Calculated properties

crystal	space group	case	functional	remark	result
BaSrTi2O6 (BST50)	I4mm, no. 107	+2.4% biaxial strain in the (001) plane, other dimensions held	GGA-PBE	-	hole mass (harmonic mean over directions) 1.237 m_e; energy relative to the unstrained cell 16.18 meV/atom; mean in-plane stress, positive in tension 7.869 GPa
TlO4Cl	F-43m	+1.5% biaxial strain in the (110) plane	r²SCAN	doubtful	electron effective mass 0.81 electron masses